Computed values

formula & space group & case & method & remark & Seebeck coefficient S at T = 600 K and doping concentration 1e+18 cm⁻³ [μV/K] & Seebeck coefficient S at T = 600 K and doping concentration 1e+19 cm⁻³ [μV/K] & Seebeck coefficient S at T = 600 K and doping concentration 1e+20 cm⁻³ [μV/K] & Seebeck coefficient S at T = 600 K and doping concentration 1e+21 cm⁻³ [μV/K] \\
\hline
monoclinic MgCuYTe₃ & No. 11 & electrons & r2SCAN with spin–orbit coupling & The undoped crystal's own electrons and holes change the coefficient by 10 μV/K or more up to 10¹⁸ per cm³ at 600 K and up to 10¹⁹ at 900 K, and the second set's often at heavier doping and lower temperature too. Those values hang on the gap, and on giving electrons and holes the same relaxation time. r2SCAN usually makes a gap too narrow. HSE06 gives these bands a gap of 0.88 eV & -440 & -294 & -124 & -56 \\
monoclinic K₃VO₁₀S₂ & No. 4 & holes & r2SCAN with spin–orbit coupling & The holes are so heavy that they may hop rather than move in bands, which the calculation assumes & 834 & 635 & 437 & 240 \\